Crystal; Space group; Method; Result; measured
Th2S3-type Ti2O3; Pnma; r²SCAN+U; "direction-averaged coefficient of linear thermal expansion (CLTE) at 300 K 9.6 10⁻⁶/K; average linear CTE (300–1000 K) 11.6 10⁻⁶/K; coefficient of thermal expansion at 300 K in the full quasiharmonic approximation 10.1 10⁻⁶/K; average Gruneisen parameter at 300 K 1.75; isochoric temperature derivative of pressure at 300 K 5.8 MPa/K; relative volume increase due to zero-point motion 0.99 % of volume"; "Ti2O3 (R-3c): linear thermal expansion coefficient 26 10⁻⁶/K (along c, 283 to 333 K); Ti2O3 (α-Al2O3 type (trigonal), R-3c): Grüneisen parameter 1.134 (single crystal, 296 K, from Hill average bulk modulus, ultrasonic pulse)"
Ti₄CN₃; Pm3̄m, cubic; DFT-r2SCAN; "direction-averaged coefficient of linear thermal expansion (CLTE) at 300 K 7.1 10⁻⁶/K; average linear CTE (300–1000 K) 8.7 10⁻⁶/K; coefficient of thermal expansion at 300 K in the full quasiharmonic approximation 7.4 10⁻⁶/K; electronic part of the thermal expansion 0.1 10⁻⁶/K; average Gruneisen parameter at 300 K 1.89; isochoric temperature derivative of pressure at 300 K 6.0 MPa/K"; -
La2Zr2O7; Fd-3m; DFT-r2SCAN; "direction-averaged coefficient of linear thermal expansion (CLTE) at 300 K 9.7 10⁻⁶/K; average linear CTE (300–1000 K) 10.8 10⁻⁶/K; coefficient of thermal expansion at 300 K in the full quasiharmonic approximation 10.5 10⁻⁶/K; average Gruneisen parameter at 300 K 2.08; isochoric temperature derivative of pressure at 300 K 4.9 MPa/K; relative volume increase due to zero-point motion 0.60 % of volume"; linear thermal expansion coefficient 9.1 10⁻⁶/K (293 to 1273 K)
orthorhombic chromium(III) vanadate; -; r²SCAN+U; "direction-averaged coefficient of linear thermal expansion (CLTE) at 300 K 4.5 10⁻⁶/K; average linear CTE (300–1000 K) 5.9 10⁻⁶/K; coefficient of thermal expansion at 300 K in the full quasiharmonic approximation 4.6 10⁻⁶/K; average Gruneisen parameter at 300 K 0.55; isochoric temperature derivative of pressure at 300 K 1.4 MPa/K; relative volume increase due to zero-point motion 0.67 % of volume"; -
dicalcium stannate; Pbam, orthorhombic; DFT-r2SCAN; "direction-averaged coefficient of linear thermal expansion (CLTE) at 300 K 9.7 10⁻⁶/K; average linear CTE (300–1000 K) 11.1 10⁻⁶/K; coefficient of thermal expansion at 300 K in the full quasiharmonic approximation 10.1 10⁻⁶/K; average Gruneisen parameter at 300 K 1.47; isochoric temperature derivative of pressure at 300 K 3.7 MPa/K; relative volume increase due to zero-point motion 0.80 % of volume"; -
MgZnSe2; P-4m2; r²SCAN+rVV10; "direction-averaged coefficient of linear thermal expansion (CLTE) at 300 K 6.2 10⁻⁶/K; average linear CTE (300–1000 K) 6.9 10⁻⁶/K; coefficient of thermal expansion at 300 K in the full quasiharmonic approximation 6.4 10⁻⁶/K; average Gruneisen parameter at 300 K 0.68; isochoric temperature derivative of pressure at 300 K 1.1 MPa/K; relative volume increase due to zero-point motion 0.44 % of volume"; -
tetragonal spinel manganomanganic oxide; -; r²SCAN+U; "direction-averaged coefficient of linear thermal expansion (CLTE) at 300 K 7.1 10⁻⁶/K; average linear CTE (300–1000 K) 8.4 10⁻⁶/K; coefficient of thermal expansion at 300 K in the full quasiharmonic approximation 7.4 10⁻⁶/K; average Gruneisen parameter at 300 K 1.02; isochoric temperature derivative of pressure at 300 K 2.9 MPa/K; relative volume increase due to zero-point motion 0.67 % of volume"; linear thermal expansion coefficient 8.8 10⁻⁶/K (298 to 1073 K)
Nb₇BaO₉; P4/mmm, tetragonal; DFT-r2SCAN; "direction-averaged coefficient of linear thermal expansion (CLTE) at 300 K 6.2 10⁻⁶/K; average linear CTE (300–1000 K) 7.2 10⁻⁶/K; coefficient of thermal expansion at 300 K in the full quasiharmonic approximation 6.4 10⁻⁶/K; average Gruneisen parameter at 300 K 1.50; isochoric temperature derivative of pressure at 300 K 3.9 MPa/K; relative volume increase due to zero-point motion 0.54 % of volume"; -